Q: What does r²SCAN give for an O atom (bonded to 4 In at 2.11 to 2.30 Å) (the lower in coupling of 2 such) in amorphous InGaZnO_x (In/Ga/Zn molar ratio 10/1/1) (melt-quench model no. 3, without defects) (remark: such values missed their lab check; a learned potential made the glass)?
A: The quadrupole coupling C_Q of ¹⁷O is 1.23 MHz and the field-gradient asymmetry η is 0.84.